Within r2SCAN, Ba3Nb4O12 (P4/mmm) is found to have a formation energy per atom of -3.10 eV/atom.

Within r2SCAN, CuFeNaAs2 (I-4m2) is found to have a formation energy per atom of -0.26 eV/atom.

CsLaCo2O6 (Fm-3m) was studied in r2SCAN, where its formation energy per atom equals -1.59 eV/atom.

Cd2Ba2P2Te (R-3m) was studied in r²SCAN+rVV10, where its net magnetic moment μ equals 0.00 Bohr magnetons per atom.